When ordered FeNi5As0.5P0.5 (I4/mmm, no. 139) is calculated with HSE06 hybrid DFT (remark: doubtful: it includes the strain energy of another functional's geometry), the ΔHf is -0.3 eV per atom.
We ran r2SCAN+SOC on ordered Hf3.5Zr0.5SiC2 (Cm, no. 8) (remark: doubtful: it includes the strain energy of another functional's geometry) and found that its ΔHf is -0.9 eV per atom.
We ran HSE06 hybrid DFT on Rh2Sb (Pnma, no. 62) (remark: doubtful: it includes the strain energy of another functional's geometry) and found that its ΔHf is -0.6 eV per atom.
When VCu2 (Cmcm) is calculated with vdW-DF2 (remark: doubtful: it includes the strain energy of another functional's geometry), the ΔHf is 0.2 eV per atom.